DFT results

crystal, space group, theory, remark, result
La4SbP2Te, P2/m, GGA-PBEsol, -, Debye temperature derived from elastic moduli 269.3 K
Ti2Mn2VFeAl2, P-4m2, optB86b-vdW, doubtful: it includes the strain energy of another functional's geometry, heat of formation -0.21 eV/atom